Calculated properties

monoclinic ordered PdNiGe0.5Si1.5 (Pm), +1.5% biaxial strain in the (010) plane | DFT-r2SCAN | longest Ge bond length in the first coordination shell: 2.744 Å | lattice strain perpendicular to the (010) planes: -2.349 %